Simulation summary

Ba8Ag5Au (space group I-4)
functional: r2SCAN
formation energy from the elements: -0.28 eV per atom